First-principles data

beta-gallium(II) sulfide, ultrathin sheet, 1 layer
functional: PBE+D3(BJ)
ionization energy: 6.3 eV
lab value: GaS (P63/mmc): ionisation energy 6.5 eV

Ga₂NP [P3m1, trigonal], (112̄0) facet, 7.0 Å film
functional: DFT-PBEsol
ionization energy: 5.3 eV